a-In–Ga–Zn–O with cation ratio In:Ga:Zn = 3:1:2, O atom (bonded to 3 In and 1 Zn; 3.51 Å from the defect) at an O vacancy (charge +2; the missing O was bonded to 2 In and 1 Zn; nearest metals Zn at 2.2 Å, In at 2.6 Å, In at 2.6 Å, Zn at 2.9 Å and In at 3.1 Å) | DFT (r2SCAN) (remark: such values missed their lab check; a learned potential made the glass) | C_Q(¹⁷O) -1.72 MHz | electric field gradient asymmetry parameter 0.36
orthorhombic MoO₃, interstitial Ar | DD-RSH-CAM (remark: the guest may have taken a host atom's site; this charge state isn't settled) | d_min(Ar–O), q = -2 2.63 Å
Si, Bi–vacancy pair (E center), charge -1, spin 1, about C3v symmetry, nucleus: Si with 4 Si at 2.36 Å, 3.91 Å from the atom with the most spin, mean of 3 alike | r²SCAN on HSE06 geometries (remark: the isotropic part lacks core polarization) | A_iso(²⁹Si) -9.57 MHz | anisotropic ²⁹Si hyperfine constant b (A∥ = a + 2b) -1.47 MHz
Si–H bond breaking in the silicon cluster model Si(SiH₃)(OH)₂–H by neutral HF and the H₃O⁺ cation in aqueous solution, associative route in 1 M pre-associated etchant with 3 extra explicit solvent waters | ωB97M-V/C-PCM//B3LYP-D4 (remark: this method missed its lab check) | G(reactant complex) − G(separated reactants) at 25 °C 20.3 kJ/mol | free energy of TS1 with respect to the isolated reactants at 25 °C (Si–F formation with 3 H transfers) 54.4 kJ/mol | free energy ΔG of the reaction intermediate referenced to infinitely separated reactants (adduct, 25 °C) 5.9 kJ/mol | free energy of the second transition state (Si–H bond breaking with 2 hydrogen transfers) with respect to the isolated reactants at 25 °C 74.8 kJ/mol | Gibbs free energy of the product complex relative to the separated reactants at 25 °C -93.1 kJ/mol
TiB2 (P6/mmm), Ta migration by the vacancy mechanism, on Ti's site, paired with a vacancy of Ti | DFT (r2SCAN) | QTAIM (Bader) net atomic charge of Ta at the saddle point 1.43 e | μ(Ta) at the transition state 0 μB | relaxation volume at the saddle point 6.1 Å³ | d_min(Ta-B) at the TS 2.13 Å | d_min(Ta-Ti) at the TS 2.66 Å
F-terminated Ge(100)-(2×1) (one F per dimer atom), etch step (*Ge)2(*GeF)GeF + F2(g) → (*Ge)(*GeF)GeF2 + *GeF (F2 breaking the Ge-Ge back bond), supercell cross-section 1.28 nm² | HSE06-D3(BJ)//r²SCAN+rVV10 (remark: its k-points omit Γ, so the gap may be too wide) | calculated E_gap (thin slab, incl. surface states, before reaction) 1.75 eV | highest occupied orbital energy of the initial slab on the absolute vacuum scale -7.60 eV | E_LUMO − E_vac of the slab before reaction -5.85 eV | calculated thin-slab band gap including surface states after the reaction step and removal of any gaseous product 1.79 eV | highest occupied orbital energy ε_HOMO of the slab relative to E_vac (post-step, any volatile product removed) -7.78 eV | position of the slab's lowest empty electronic level after the step and loss of any gaseous product (vacuum level set to zero) -5.99 eV
solid Os3(CO)10ClH, molecular crystal, space group P-1, 2 formula units per primitive cell | r²SCAN+rVV10//rev-vdW-DF2 (remark: the same calculation in rev-vdW-DF2 missed its lab check on differences between like compounds) | ΔE_sub (static, no vibrations) 119.6 kJ/mol | latent heat of sublimation at 298 K 115.0 kJ/mol
reaction Ru(C6H6)(chd)* → Ru(chd)* + C6H6* on Al-terminated RuAl(100) precovered with 16.1 H per nm², 1.61 nm² cell, chd: 1,3-cyclohexadiene | rev-vdW-DF2 (remark: DFT didn't follow the whole path) | stretched Ru-C bond length in the TS geometry (bond breaking) 2.22 Å | rigid-slab imaginary frequency at the first-order saddle point, given as a positive number 85 cm-1 | Bader charge on the adsorbate in the transition state (net) -1.05 e | ZPE(TS) − ZPE(reactant state) -0.05 eV
second transition state in the aqueous cleavage of the Si-O bond of SiF3-OSn(OH)3 (a cluster model of a silicate of Sn) by H3PO4, 3 further explicit waters, etchant at 1 mol/L, associative path; at this point: 2 H transfers | B3LYP-D4/C-PCM | silicon–oxygen separation along the bond to the leaving group 1.686 Å | magnitude of the unstable-mode frequency 629 cm-1
hafnon (HfSiO₄), defect pair of a Ti atom occupying a Hf lattice site and a N atom occupying an O lattice site, global-minimum configuration found for each charge state | hybrid DFT (HSE06) (remark: not checked against measurements) | V_rel (q = 0) -4.6 Å³
an extra Zn atom in amorphous Ga2O3, charge +2, Fermi level at mid-gap, mean over cells' lowest sites | DD-PBE0 on r²SCAN geometries (remark: not checked against measurements; a learned potential made the glass) | E_sol (ref. free Zn atom) -4.18 eV
InN:Ge (P6₃mc) with [Ge] = 4.5×10²⁰ cm⁻³ (1.39% of In sites), periodically doped with neutral impurities, r2SCAN cell parameters from before doping, excluding SOC | TASK on r²SCAN geometries (remark: not checked against measurements) | penetration of the Fermi level into the conduction band 1.177 eV